| crystal | system | method | remark | mean energy of the Sb p level in the valence band (above the valence band edge) [eV] | bottom of the Sb p level in the valence band (above the valence band edge) [eV] | top of the Sb p level in the valence band (above the valence band edge) [eV] | filling of the Sb p level in the valence band [%] | share on Sb of the Sb p level in the valence band [%] |
|---|---|---|---|---|---|---|---|---|
| SiC (polytype 4H, P63mc) with 7.6×10²⁰ cm⁻³ of Sb impurities at 1.56% occupancy of the C sublattice | periodic array of neutral dopants, site beside 4 Si (hexagonal), at the undoped r2SCAN lattice, site symmetry 3m, no spin-orbit coupling | DFT (r2SCAN) | not checked against measurements; another form is close in energy, and other methods may prefer it; the valence band edge is ill-defined | -0.020 | -0.31 | 0.32 | 100 | 29 |